formula  system  functional  remark  standard deviation σ of the entire In, Ga and H hyperfine pattern in ESR [mT]  standard deviation of the full EPR spectrum due to In, Ga and H hyperfine splittings excluding the largest-contributing nucleus [mT]  spin participation ratio (as a fraction of a cell of about 180 atoms)
a-Ga2O3  O vacancy holding one H (charge 0; as H on metal; the missing O was bonded to 3 Ga; nearest metals Ga at 1.8 Å, Ga at 1.8 Å, Ga at 2.5 Å, Ga at 3.1 Å and Ga at 3.4 Å)  LAK on r2SCAN geometries  not checked against measurements; a learned potential made the glass; this form is never the stable one in HSE06  110.0  14.7  0.034